Simulation summary

Rh5Pt2 in No. 139; PET-OMat-S (machine-learned potential) (remark: without LO-TO splitting); highest zone-center phonon frequency 219 cm-1
Rb5Cl4I in C2/m; HSE06; computed smallest direct gap 4.959 eV
Mo6AgSe8 in R-3; r2SCAN; density of states within about 0.4 eV of the Fermi level 0.545 states/eV per atom
Ta5Mn4Fe in No. 123, (1 1 0) surface, 6.4 Å film; HISS; largest spin moment on one atom 3.569 μB
IrPd3 in No. 139, (1 0 0) surface, 7.8 Å film; HSE06 (remark: doubtful: it includes the strain energy of another functional's geometry); surface energy 1.84 J/m2
Zr5Pb3Te in P63/mcm, neutral Zr vacancy (8-fold site), 36-atom cell, from the pure elements; r2SCAN; formation energy 2.44 eV
PrTiGe in No. 129, (1 0 0) surface, 4.0 Å film; PBEsol+U; work function 3.03 eV
Ti8PdSi2Sb4 in No. 5, neutral missing Si atom, 30-atom cell, from the pure elements; HSE06 (remark: doubtful: it includes the strain energy of another functional's geometry); formation energy 4.38 eV
NaCaP in No. 216, (1 1 0) surface, 14.2 Å film; optB88-vdW; ionization energy 4.00 eV
Zr2Si in I4/mcm, Bi substituting for Si, 1 in 8; TM; density of states within about 0.4 eV of the Fermi level 0.559 states/eV per atom
AgAuSn8 in No. 21; PET-OMAD-S (machine-learned potential); formation energy -0.06 eV/atom
LaScH2I4 in No. 12; HSE06+D3; computed band gap 3.21 eV
Ca2Ag2CoO2S2 in No. 139; BEEF-vdW (remark: doubtful); largest spin moment on one atom 1.688 μB
In2GaP3 in No. 115, neutral missing Ga atom, 24-atom cell; HSE06; computed widest gap near the Fermi level 0.940 eV; computed gap between filled and empty levels 0.000 eV
IrRh2Co5 in No. 139; BEEF-vdW; density of states within about 0.4 eV of the Fermi level 1.410 states/eV per atom; spin polarisation near the Fermi level -34.96 %; largest spin moment on one atom 1.912 μB
AgNbSeS2 in No. 36; r2SCAN; density of states within about 0.4 eV of the Fermi level 0.090 states/eV per atom; energy of mixing from AgNbSe3 and AgNbS3 in the Cmcm structure 0.097 meV/atom
La6PtSe5 in No. 12, Hf dopant on a La site (site 1 of 2), 1 in 18; HSE06; substitution energy 2.58 eV
CsPbTlBr6 in No. 149; SevenNet-0 (machine-learned potential) (remark: without LO-TO splitting); highest zone-center phonon frequency 127 cm-1
Cd2Zn3S4Se in No. 44, (1 0 0) surface, 5.9 Å film; HISS; computed band gap 3.21 eV
TiSn3NbS10 in No. 156, neutral missing S atom (site 1 of 10), 45-atom cell; r2SCAN; density of states within about 0.4 eV of the Fermi level 0.222 states/eV per atom
In2AlGa2P4As in No. 8; PBEsol+D3(BJ) (remark: doubtful: it includes the strain energy of another functional's geometry); energy of mixing from In2Al3P4As and In2Ga3P4As in the Imm2 structure -1.026 meV/atom
Ti4Co in No. 87; BEEF-vdW; density of states within about 0.2 eV of the Fermi level 1.332 states/eV per atom
MgLaCuGa2 in No. 119, Au dopant on a Mg site, 1 in 5; r2SCAN; lattice constant a 4.350 Å; lattice constant c 10.72 Å; mean distance from the doped site to its 4 nearest neighbours 2.535 Å; change in volume per atom -0.783 %
Au3Sn2Bi2 in No. 12; HSE06; density of states within about 0.4 eV of the Fermi level 0.336 states/eV per atom
Ti5TaN6 in No. 12; r2SCAN+SOC; density of states within about 0.4 eV of the Fermi level 0.436 states/eV per atom
AgH3NBr in No. 11, (0 1 0) surface, 14.8 Å film; r2SCAN+D3(BJ)-ATM; ionization energy 5.42 eV
Nb3S4 in No. 176, C dopant on a S site (6-fold site), 1 in 16; r2SCAN+D3(BJ)+SOC; density of states within about 0.4 eV of the Fermi level 0.388 states/eV per atom
SrCuMnSe3 in Cmcm; HSE06; largest spin moment on one atom 4.417 μB
Sc10Sb3As5Se2 in No. 6; LDA (remark: doubtful: it includes the strain energy of another functional's geometry); energy of mixing from Sc5Sb4Se and Sc5As4Se in the I4/m structure 26.33 meV/atom
palmierite-type Ba3Nb2O8, Sn dopant on a Nb site, 1 in 4; HSE06 (remark: doubtful: it includes the strain energy of another functional's geometry); substitution energy 8.29 eV
AcAt3 in No. 176, (0001) surface, 9.8 Å film; HSE06; surface energy 0.21 J/m2
cubic Mg2Ge, P dopant on a Mg site, 1 in 16; HSE12s; computed gap between filled and empty levels 0.000 eV